Simulation summary

- bixbyite scandium oxide, diffusion of interstitial Mg, doubly positive: DFT-HSE06 (remark: 1 of the search's elastic bands or relaxations gave no result, which could hide a lower path; this method missed its lab check) ΔEm for three-dimensional migration 1.54 eV
- hexagonal La₅Sb₃ (lanthanum antimonide) in #193, (10-11) surface plane, a half layer of La termination above Sb, La, LaSb, La, Sb, 2 La and Sb: r²SCAN+rVV10 E_surf 1.01 J m⁻²